Simulation summary

gas-phase dissociative electron attachment e⁻ + ZnMeCl → ZnCl + CH3⁻ by r²SCAN-D4//ωB97X-D3(BJ) (remark: not checked against measurements) => thermodynamic threshold energy at 0 K 3.14 eV
initially bare NiSi(010), in the setting Pnma, whose b is the shortest axis, after adsorbing 10.6 I per nm², 1.13 nm² cell by r²SCAN+rVV10 (remark: a rebuilt layer, which a real surface needn't reach; from a provisional projection; the starting surface has a lower form) => ICOHP_avg,before of retained Ni–Si back bonds for surface Ni that ends up bonded to 1 added I -2.10 eV, mean ICOHP of the intact Ni–Si back bonds after modification, for surface Ni bonded to 1 added I -2.32 eV
amorphous In-Ga-Zn oxide (In:Ga:Zn = 3:1:2), O atom (of a hydroxyl; neighbours In at 2.21 Å (which has 5 O), In at 2.26 Å (6 O), In at 2.37 Å (6 O); H at 0.966 Å; 0.97 Å from the defect) at interstitial H (charge +1; as a hydroxyl; nearest metals Ga at 2.7 Å, In at 2.8 Å, In at 2.8 Å, In at 2.8 Å and Zn at 2.9 Å) by r2SCAN meta-GGA (remark: such values missed their lab check; a learned potential made the glass; includes a lasting rearrangement of the glass) => oxygen-17 quadrupolar coupling C_Q -6.91 MHz, electric field gradient asymmetry parameter 0.17
β-ZrF4(100), reaction Zr* + NH3(g) → Zr(NH3)* at a top Zr atom (originally bonded to 6 F), 1.54 nm² cell by r²SCAN+rVV10 (remark: not checked against measurements) => reaction energy of ligand uptake -1.60 eV
fully H-covered Si(110) (one terminal H per top Si), Si atom (in C3H9Si; bonded to 3 C, and to Si of the surface) of the adsorbed product of the step Si-H* + SiMe3(NMe2) → Si-SiMe3* + HNMe2, areal coverage of 0.80 per square nanometer by r²SCAN ΔSCF on r²SCAN+rVV10 geometries (remark: not checked against measurements; the product may have lower forms) => Si 2p3/2 BE shift relative to gas-phase TMSDMA (Si bonded to N and 3 C) -1.29 eV, initial-state part of the Si 2p3/2 shift (relative to Si bonded to N and 3 C in gaseous SiMe3(NMe2)) 0.69 eV, final-state (screening) part of the Si 2p3/2 shift (relative to Si bonded to N and 3 C in gaseous SiMe3(NMe2)) -1.98 eV
gas-phase ion-pair dissociation e⁻ + AlBr₂I → AlBrI⁺ + Br⁻ + e⁻ by PBE0-D3(BJ)//ωB97X-D3(BJ) (remark: not checked against measurements) => thermodynamic threshold energy at 0 K 8.24 eV
regular Hf-O bonding site near the all-amorphous interface of HfO₂ on In₂O₃, 2.0 Å into the amorphous HfO2 from interface 1, total charge 0, reaction: Hf-O + H2 → Hf-H + H-O by r2SCAN meta-GGA (remark: one path at one site in one model; may include a change elsewhere in the stack; only H's modes are counted; not checked against measurements) => forward-barrier shift from zero-point motion with hydrogen -0.062 eV, change in forward barrier height due to zero-point energy, deuterated -0.044 eV, zero-point vibrational energy correction to the reverse activation barrier, ordinary hydrogen (¹H) -0.114 eV, ΔE_ZPE,rev (D) -0.080 eV, ΔE_ZPE (reaction, H) 0.052 eV, zero-point vibrational energy (ZPVE) correction to the energy of reaction, deuterium case 0.036 eV
monoclinic HfO2 in P21/c, Si on Hf's site next to a vacancy of O, charge -1, at a 3-fold site of O, C1 symmetry, atom: the defect's Si, with 2 O and 1 Hf as neighbours by r2SCAN meta-GGA => ω_E (stiffest axis, all other atoms clamped) 478 cm^-1, single-atom vibrational frequency along the axis of intermediate stiffness with all other atoms frozen 421 cm^-1, Einstein wavenumber along the softest principal axis (all other atoms fixed) 263 cm^-1
4H-carborundum in P6₃mc, Tiᵢ defect, 4H polytype, charge +2, spin 1, about C3v symmetry, nucleus: Ti with 6 C at 2.09 to 2.34 Å and 6 Si at 2.22 to 2.53 Å, part of the defect and with the most spin by r²SCAN on HSE06 geometries (remark: transition-metal guests' couplings missed their lab check; much of the isotropic part may be the PAW potential's error; the orbital term is left out, and may be large; in a test radical the isotropic part was over 25% off the all-electron value) => isotropic part of the ⁴⁷Ti hyperfine tensor 7.63 MHz
gas-phase dissociative ionization e⁻ + AlMe2(NHtBu) → AlMe2 + NHtBu⁺ (rearranged) + 2 e⁻ by r²SCAN-D4//ωB97X-D3(BJ) (remark: not checked against measurements) => thermodynamic threshold energy at 0 K 9.13 eV
reduced-density amorphous InGaZnO₄ (ρ = 5.53 g cm⁻³), O atom (bonded to 2 Ga and 1 Zn at 1.85 to 2.02 Å), defect-free quenched configuration #2 by LAK on r²SCAN geometries (remark: such values missed their lab check; a learned potential made the glass; the sign means little, as η is near 1) => oxygen-17 quadrupolar coupling C_Q 5.10 MHz
amorphous In-Ga-Zn-O (In:Ga:Zn = 1:3:2), Zn atom (neighbours O at 1.91, 2.01 and 2.05 Å; H at 1.64 Å; nearest metal Ga at 3.00 Å; 1.64 Å from the defect) at an O vacancy holding one H (charge -1; as H on metal; the missing O was bonded to 1 In, 1 Ga and 1 Zn; nearest metals Zn at 1.5 Å, Ga at 1.6 Å, In at 2.4 Å, Ga at 3.1 Å and Zn at 3.3 Å) by LAK on r²SCAN geometries (remark: such values missed their lab check; a learned potential made the glass; the structure isn't a minimum in HSE06; metals trap two of the electrons, and in HSE06 such forms are almost never as stable as charge +1) => zinc-67 quadrupolar coupling C_Q -23.5 MHz, electric field gradient asymmetry parameter 0.69